Calculated properties

According to r2SCAN, with a whole hole, trifluorosulfonium tetrafluoroborate ((SF₃)(BF₄)) (Pnma) (element: S, hole: whole) has a first inflection point of the S K-edge with a full core hole of 2477.5 eV, an energy of the first absorption maximum at the sulfur K edge in the full-core-hole (FCH) approximation of 2478.0 eV, an absorption cross-section at the first S K-edge peak with a full core hole of 1.381 Mb and a position of the most intense feature in the sulfur K-edge spectrum calculated with a full 1s hole of 2478.0 eV.